DFT results

rhombohedral Zn5S2SeTe2 [R3m] / PBEsol (remark: doubtful) / phonon thermal conductivity along the c-axis at 300 K 5.369 W/mK
MgZnS2 [I-42d] / PBEsol / structural energy difference relative to the R3m form -8.69 meV/atom